Calculated properties

r²SCAN+D3(BJ)-ATM gives a free-standing 2D crystal of Hf$_3$VS$_2$Se$_6$ [Cm] (1 layer) a work function Φ of 5.9 eV.
optB86b-vdW predicts that the (001) facet of dimagnesium silicide [Pnma] (16.0 Å film) has a work function Φ of 3.8 eV.